LAK on r2SCAN geometries predicts that a Ga atom (bonded to 5 O; to 4 O without the defect; 2.54 Å from the defect) (the lower in coupling of 2 such) at interstitial H (charge -1; as a hydroxyl; nearest metals Ga at 2.4 Å, Zn at 2.4 Å, Ga at 2.5 Å, Ga at 2.5 Å and In at 2.8 Å) in amorphous oxide with a metal composition of In:Ga:Zn = 1:4:1 (remark: such values missed their lab check; a learned potential made the glass; metals trap two of the electrons, and in HSE06 such forms are almost never as stable as charge +1) has a nuclear quadrupole coupling constant C_Q of ⁷¹Ga of -15.0 MHz. r2SCAN on HSE06 geometries predicts that a pair made of O-site F and a Zr vacancy in O₄SiZr (I4₁/amd, #141) (charge 0, spin 1/2, about C1 symmetry, nucleus: O with 1 Si at 1.61 Å and 2 Zr at 2.15 to 2.28 Å, 2.72 Å from the atom with the most spin) (remark: this charge is never the stable one; in a test radical the isotropic part was over 25% off the all-electron value) has a ¹⁷O hyperfine coupling (Axx + Ayy + Azz)/3 of -3.36 MHz and a ¹⁷O anisotropic HFCC A_aniso (A∥ = A_iso + 2A_aniso) of -6.58 MHz. RPBE//rev-vdW-DF2 predicts that the reaction cyclo[CCHCHCHCHCH]* → cyclo[CCCHCHCHCH]* + H* on Si/Ti-terminated C54-TiSi₂(131) (axes a < b < c) (remark: not checked against measurements) has a ΔE_rxn (species adsorbed separately) of 0.31 eV. rev-vdW-DF2 gives substitutional Rh at the Ru site 4.2 Å below the Ru/Si-terminated (110) surface of CsCl-type RuSi a height h of Rh above the top atoms of the bare surface of -4.26 Å, an off-center displacement of Rh of 0.02 Å, a distance between Rh and the closest Si atom of 2.54 Å, a distance between Rh and the closest Ru atom of 2.87 Å, a Bader charge on Rh of -0.72 e and a maximum relaxation distance of any host atom of 0.04 Å. PW6B95-D3(BJ)//ωB97X-D3(BJ) predicts that the gas-phase abstraction Ru(PhEt)(chd) + F → Ru(cyclo[CH2CHCHCHCHCH])(PhEt) + HF (PhEt: ethylbenzene, chd: 1,3-cyclohexadiene) (remark: the same calculation in ωB97M-V missed its lab check on transition metals' reaction enthalpies) has a ΔH of reaction at 298 K of -210.9 kJ mol⁻¹. HISS predicts that an O vacancy near the a-Al₂O₃/monolayer-MoS₂ interface (6.2 Å deep in the a-Al₂O₃ layer measured from interface 1, bonded to 3 Al) (remark: one site in one model; one charge is only metastable; a nearby site is lower; a lower state of another sort isn't counted; includes a wider rearrangement of the stack; not converged with the cell's size; a lower structure may be missing; the same calculation in HSE06 missed its lab check) has an E(+2/+1) − Ev, 1L-MoS₂ of 3.69 eV and an E(+2/0) − Ev, 1L-MoS₂ of 3.24 eV. HSE06 on r2SCAN geometries gives an O atom (bonded to 1 In and 3 Zn; 2.00 Å from the defect) at interstitial H (charge +1; as a hydroxyl; nearest metals In at 2.5 Å, Zn at 2.6 Å, In at 2.6 Å, Zn at 2.7 Å and Zn at 2.8 Å) in amorphous oxide with a metal composition of In:Ga:Zn = 2:1:3 (remark: such values missed their lab check; a learned potential made the glass) a ¹⁷O C_Q of 2.59 MHz. HSE06 on r2SCAN geometries predicts that Be-doped SiGe (F-43m, 6.25% of Si sites substituted, 1.5×10²¹ cm⁻³) (ordered alloy, periodically repeated neutral dopants, lattice constants fixed at the undoped r2SCAN values, no SOC) (remark: this method missed its lab check) has a computed bandgap shift of the undoped host with the same number of holes and a uniform compensating background of 0.004 eV, an optical effective mass for the same hole doping modelled by a uniform neutralising background instead of dopants of 0.387 mₑ and a bare plasma energy of the undoped host with the same number of holes in jellium of 3.23 eV.